Ge-substituted InAlP2 (P-4m2, 6.25% of Al atoms replaced, dopant density 6.8×10²⁰ cm⁻³), ordered alloy, periodic array of neutral dopants, at the undoped r2SCAN lattice, no spin-orbit coupling by TASK on r²SCAN geometries (remark: not checked against measurements) => Ge character of the CBM 3.1 %, exchange splitting of the conduction band minimum (minority minus majority spin) 0.029 eV
cubic BN (F-43m) with Ge/(Ge+N) = 1.56% (1.3×10²¹ cm⁻³), periodic array of neutral dopants, at the undoped r2SCAN lattice, site symmetry 3m, no spin-orbit coupling by LAK on r²SCAN geometries (remark: not checked against measurements; another form is close in energy, and other methods may prefer it) => Ge character of the CBM 2.0 %, exchange splitting of the conduction band minimum (minority minus majority spin) 0.023 eV